{"compound": "Cs2KMoBrCl5", "space_group": "I4mm", "method": "revTPSS", "remark": "doubtful: it includes the strain energy of another functional's geometry", "mixing energy relative to Cs2KMoBr6 and Cs2KMoCl6 in the Fm-3m structure [meV atom⁻¹]": 64.32}
{"compound": "Cs2KMoBr3Cl3", "space_group": "Fmm2", "method": "DFT (r2SCAN)", "remark": "doubtful: the cell and its end members may not have kept one structure", "mixing energy relative to Cs2KMoBr6 and Cs2KMoCl6 in the Fm-3m structure [meV atom⁻¹]": 3.125}